formula	symmetry	theory	density of states within about 0.4 eV of the Fermi energy [states/eV per atom]
Al4Zr2C5	R-3m	r²SCAN	0.150